First-principles data

Q: What does rev-vdW-DF2 give for the reaction TiF4(g) + 7/2 SiHCl3(g) + 4 H2(g) → TiSi2(s) + SiHF3(g) + 1/2 SiF2(g) + 21/2 HCl(g) (remark: this method missed its lab check, putting depositions too far uphill)?
A: The ΔE_rxn (electronic) is 7.63 eV, the Gibbs reaction energy at 200 °C, all gases at 1 bar each is 5.25 eV, the Gibbs reaction energy at 300 °C, all gases at 1 bar each is 4.76 eV and the Gibbs reaction energy at 400 °C, all gases at 1 bar each is 4.27 eV.